First-principles data

Crystal  Space group  Theory  Birefringence at 589 nm, if that lies below the direct gap  Refractive index at 589 nm, if that lies below the direct gap
SnWO4  C2/c  r2SCAN with independent particles and HSE06's gap, at 589 nm  0.214  2.36